Si(110), with one H on each top Si atom, etch step (*Si)(*SiH)2SiI + HI(g) → (*SiH)2SiI2 + *SiH (HI breaking the Si-Si back bond), 1.25 nm² cell | transition-state theory on HSE06-D3(BJ)//r2SCAN+rVV10 (remark: r2SCAN+rVV10 missed its lab check on barriers) | log10 of the reaction rate per free site in s⁻¹ from the gas phase at 1 Torr and 25 °C: -34.3 | log10 of the reaction rate per free site in s⁻¹ from the gas phase at 1 Torr and 250 °C: -18.2 | log10 of the reaction rate per free site in s⁻¹ from the gas phase at 1 Torr and 600 °C: -9.5 | log10 of the rate constant in s⁻¹ for reaction from the adsorbed state at 25 °C: -28.9 | log10 of the rate constant in s⁻¹ for reaction from the adsorbed state at 250 °C: -11.2 | log10 of the rate constant in s⁻¹ for reaction from the adsorbed state at 600 °C: -1.7
Ge(111) with a monolayer of H (one on each outermost Ge atom), etch step (*Ge)SiF3 + HCl(g) → *GeH + SiClF3(g) (HCl breaking the last Si-Ge back bond), cell area 1.25 nm² | transition-state theory on RPBE//r2SCAN+rVV10 (remark: r2SCAN+rVV10 missed its lab check on barriers) | log10 of the reaction rate per free site in s⁻¹ from the gas phase at 1 Torr and 25 °C: -27.2 | log10 of the reaction rate per free site in s⁻¹ from the gas phase at 1 Torr and 250 °C: -14.4 | log10 of the reaction rate per free site in s⁻¹ from the gas phase at 1 Torr and 600 °C: -7.4
β-phase Si₃N₄(0001) at coverages of 6.0 NH₂ nm⁻² and 6.0 NH nm⁻², reaction N-Zr(C5H5)(NMe2)2* + N2H4 → N-Zr(C5H5)(NMe2)(NHNH2)* + HNMe2 (co-reactant's ligand exchange; following N-H* + ZrCp(NMe2)3 → N-Zr(C5H5)(NMe2)2* + HNMe2; the grafted Zr is bonded to one NH of the surface), cell area 1.50 nm² | transition-state theory on HSE06-D3(BJ)//r2SCAN+rVV10 (remark: r2SCAN+rVV10 missed its lab check on barriers) | log10 of the reaction rate per free site (s⁻¹) from the gas phase at 1 Torr and 100 °C: -3.6 | log10 of the reaction rate per free site (s⁻¹) from the gas phase at 1 Torr and 200 °C: -2.5 | log10 of the reaction rate per free site (s⁻¹) from the gas phase at 1 Torr and 300 °C: -1.8 | log10 of the reaction rate per free site (s⁻¹) from the gas phase at 1 Torr and 400 °C: -1.2 | log10 of the rate constant (s⁻¹) for reaction from the adsorbed state at 100 °C: 0.9 | log10 of the rate constant (s⁻¹) for reaction from the adsorbed state at 200 °C: 3.2
GaAs(001)-β2(2×4), clean, reaction Si2H6(g) → SiH3* + SiH3* (dissociative adsorption) at the two atoms of one dimer (bare As and bare As), first-layer dimer, supercell area 2.55 nm² | transition-state theory on RPBE//r2SCAN+rVV10 (remark: r2SCAN+rVV10 missed its lab check on barriers) | log10 of the reaction rate per free site in s⁻¹ from the gas at 1 Torr and 400 °C: -13.5 | log10 of the reaction rate per free site in s⁻¹ from the gas at 1 Torr and 550 °C: -10.6 | log10 of the reaction rate per free site in s⁻¹ from the gas at 1 Torr and 700 °C: -8.5